DFT results

r²SCAN predicts that the MoTa₂ (110) surface (space group I4/mmm) (4.5 Å film) has a calculated band gap of 0.00 eV.
MACE-MPA-0 (machine-learned potential) predicts that Cu substituting for Pd (site 3 of 4) in Pd20Te7 (space group R-3) (1 in 20) has a substitution energy of 0.50 eV.
r²SCAN gives the (110) surface of Mn3Au4 (space group I4/mmm) (7.0 Å film) (remark: not the ground state) a surface energy of 0.99 J/m2.
TM predicts that a neutral missing Y atom (V(Y)) in InN₇Sc₄Y₂ (space group C2/m) (42-atom cell, from the pure elements) (remark: doubtful: it includes the strain energy of another functional's geometry) has a formation energy of 8.99 eV.
r²SCAN predicts that a Cu-on-Zn substitution (Cu(Zn)) (site 1 of 2) in Zn₂GeO₄ (zinc germanate) (space group R3̄) (1 in 12) has a lattice constant a of 14.21 Å, a lattice constant c of 9.489 Å, a mean distance from the doped site to its 4 nearest neighbours of 1.949 Å and a change in volume per atom of -0.395 %.
r2SCAN+D3(BJ)-ATM predicts that neutral interstitial Cl (Clᵢ) in ClHSc (space group R3̄m) (24-atom cell, from the pure elements) (remark: doubtful: it includes the strain energy of another functional's geometry) has a formation energy of 1.38 eV.
SevenNet-l3i5 (machine-learned potential) predicts that Nb2RuTe4 (space group C2/m) has a lowest optical phonon at the zone centre (negative if imaginary) of 47.31 cm⁻¹.
HSE06 gives neutral interstitial Pd (Pdᵢ) in AgF₄Pd (space group P2₁/c) (24-atom cell) (remark: doubtful: the average over energy may be far from the value at the Fermi level itself, and can even change the other way) a density of states within about 0.4 eV of the Fermi level of 0.126 states/eV per atom.
r²SCAN predicts that Sn substituting for Mg (site 2 of 3) in Mg7In (space group P-6m2) (4.76% Sn) has a density of states within about 0.4 eV of the Fermi level of 0.393 states/eV per atom.
SG4 predicts that Y2PtGa8 (space group P4/mmm) has a density of states within about 0.4 eV of the Fermi level of 0.359 states/eV per atom.
HSE06 gives a Ti-on-vanadium substitution (Ti(V)) in VTe₂ (vanadium ditelluride) (space group P3̄m1) (1 in 9) a net spin moment of the cell of 11.25 μB and a largest spin moment on one atom of 1.907 μB.
r2SCAN+rVV10 gives a Zn-on-Co substitution (Zn(Co)) in Ba₂CoO₆Pt (space group Fm3̄m) (1 in 4) (remark: not the ground state; doubtful: the run may have ended in a false, metastable or unconverged electronic or spin state) a substitution energy of -0.26 eV.